Simulation summary

Q: What does r²SCAN give for LuCo3Be2 (space group P6/mmm)?
A: The crystal density is 8.45 g/cc, the signed distance to the hull of all other phases (positive above) is -4 meV per atom, the cohesive energy (E_coh) is 4.58 eV/atom and the density of states at the Fermi level is 0.42 per eV per atom.

Q: What does r²SCAN give for AuLuO2 (space group P63/mmc)?
A: The crystal density is 10.74 g/cc, the signed distance to the hull of all other phases (positive above) is 57 meV per atom and the cohesive energy (E_coh) is 5.78 eV/atom.

Task: estimate the r²SCAN result for NiSn (space group P63/mmc).
Answer: crystal density 8.67 g/cc, signed distance to the hull of all other phases (positive above) -3 meV per atom, cohesive energy (E_coh) 4.17 eV/atom and density of states at the Fermi level 0.48 per eV per atom

Task: estimate the r²SCAN+rVV10 result for Al4CdSSb4 (space group I-4).
Answer: crystal density 4.41 g/cc, signed distance to the hull of all other phases (positive above) 78 meV per atom and cohesive energy (E_coh) 3.36 eV/atom